Computed values

1. ditungsten nitride [I41/amd], chromium-on-tungsten substitution: DFT (r2SCAN) q_Bader(Cr) 0.95 e, magnetic moment on the Cr atom 2.32 μ_B, Ω_rel -1.3 Å³, shortest chromium-nitrogen distance 2.02 angstrom